First-principles data

RPBE predicts that bcc Mo Σ3 (111)[1-10] symmetric tilt grain boundary containing Au solute (Γ = 1/0.69 atoms/nm²) (remark: only its sign in r2SCAN was checked against measurements) has a solute-induced change in the work of separation per solute atom in the Rice-Wang model, solute staying where cleavage leaves it (negative = embrittling) of -0.59 eV.
HSE06//r2SCAN+rVV10 predicts that partially Cl-exchanged GaN(10-10) (6.1 OH per nm² replaced by Cl), originally with one OH on each top Ga and one H on each top N (surface area of 0.99 nm² per cell) has a HOMO level of the slab's upper half relative to vacuum of -7.68 eV and an E_LUMO − E_vac for the upper half of the slab of -4.48 eV.
r2SCAN + T-matrix gives an Ir substitutional on Ga in ZB GaAs (net charge: +1, unpaired electrons: 1) (remark: not checked against measurements; the defect's scattering is probably a little low; a charged defect's resonance can depend on the cell's size; leaves out scattering by the defect's spin or reorientation; rough, as its electronic state depends on the k-points) a f_res,min from the phonon scattering phase shifts, sharp or broad resonance of 1.3 THz.
PBE0-D3(BJ)/SMD//B3LYP-D4 predicts that the aqueous-phase reaction between HOCl and SiH(OH)2(SiH3) forming HCl and SiH(OH)2(OSiH3) (un-ionized molecules at 1 M in pure water, without explicit solvation) (remark: checked against only a few measurements) has a reaction Gibbs energy ΔrG at 25 °C of -439.8 kJ mol⁻¹.
r2SCAN predicts that a N substitutional on O in theta-Al2O3 (on O bonded to 4 Al at 1.93 Å on average, magnetization 1 μB per cell at charge 0 and 0 μB per cell at charge -1, not the lowest-energy form at charge 0) (remark: this method missed its lab check) has an acceptor level (0/-1) above Ev of 1.16 eV and an acceptor level (0/-1) below Ec of 4.41 eV.
r2SCAN on r2SCAN+rVV10 geometries predicts that a C atom (in C11H19O2; bonded to H and 2 C) of reacted 2,2,6,6-tetramethyl-3,5-heptanedione (enol) (split into C11H19O2 (on Hf) and H (on O)) on hydroxylated (-111) surface of monoclinic HfO2 with 2.3 terminal and 2.3 bridging OH groups per nm² (surface coverage 0.57 nm⁻²) (remark: other products may be lower) has an initial-state Bader charge of C (no core hole) of 0.01 e, a C Bader charge (core-hole state, incl. hole charge) of -1.27 e and a Bader electrons gained by the adsorbate upon core-hole creation (overestimates the charge transfer) of 0.14.
ωB97X-D3(BJ) gives the gas-phase ligand exchange Sc(CH3)2Br + Al(CH3)3 → Sc(CH3)3 + Al(CH3)2Br a ΔS_rxn at 298 K and 1 bar of 13.8 J/(mol K) and a ΣZPE(products) − ΣZPE(reactants) of -4.1 kJ mol⁻¹.
HISS predicts that an Au substitutional on Zr in monoclinic ZrO2 (spin-polarized, total moment 1 μB at charge state 0 and 0 μB at charge state -1) (remark: one charge is never the lowest (negative U); such values missed their lab check) has a vertical PL energy, conduction band electron captured by the defect at q = 0 of 2.90 eV and a Franck-Condon photoionization energy for electron release from charge -1 of 5.94 eV.